DFT results

1. silver(I) chloride (AgCl) (R3m, rhombohedral), (11-20) facet, 6.3 Å thick layer: PBEsol surface energy 0.06 J/m2
2. calcium yttrium silver sulfide CaYAgS3 (P2_1/m, monoclinic), (100) facet, 21.9 Å thick layer: LDA (remark: doubtful: it includes the strain energy of another functional's geometry) surface energy 1.00 J/m2
3. intermetallic Sr3Al2Sn2(100) surface (Immm, orthorhombic), 6.7 Å thick layer: PBEsol surface energy 0.90 J/m2
4. MgAgCu2 (I4/mmm), (100) surface, 7.7 Å film: PBEsol surface energy 1.24 J/m2
5. intermetallic Ca2PtAu(110) surface (P4/mmm, tetragonal), 9.9 Å thick layer: optB88-vdW (remark: doubtful: it includes the strain energy of another functional's geometry) surface energy 0.89 J/m2
6. YFeSi (P4/nmm), (100) surface, 10.0 Å film: BEEF-vdW (remark: doubtful: it includes the strain energy of another functional's geometry) surface energy 1.79 J/m2
7. La3GeS2(11-20) surface (P-3m1, trigonal), 6.4 Å thick layer: r²SCAN+SOC (remark: doubtful: it includes the strain energy of another functional's geometry) surface energy 1.15 J/m2
8. intermetallic IrZnGa(10-10) surface (P-62m, hexagonal), 14.4 Å thick layer: r2SCAN surface energy 1.49 J/m2
9. indium aluminum phosphide In3Al2P5 (C2, monoclinic), (100) facet, 4.5 Å thick layer: PBEsol surface energy 1.07 J/m2
10. ScRbGeBr6(11-20) surface (P312, trigonal), 14.0 Å thick layer: LDA (remark: doubtful: it includes the strain energy of another functional's geometry) surface energy 0.20 J/m2
11. Mg2Pd3Sn (P-3m1), (10-10) surface, 11.7 Å film: HSE06 (remark: doubtful: it includes the strain energy of another functional's geometry) surface energy 1.14 J/m2
12. ruthenium chromium phosphide RuCrP2 (Pmc2_1, orthorhombic), (110) facet, 8.1 Å thick layer: PBEsol (remark: doubtful) surface energy 1.75 J/m2